Calculated properties

Calculations on an Y atom occupying an Ni site in amorphous Ni50Ta50 (arithmetic mean over sites) with DFT-r2SCAN (remark: not checked against measurements; a learned potential made the glass; some hops differ from the host atom's; only 1 site gave a value; sites were chosen for an easy hop of the host's atom) yield a defect-pair binding energy with a neighbouring V_Ni (positive: attractive, negative: repulsive) of 0.07 eV.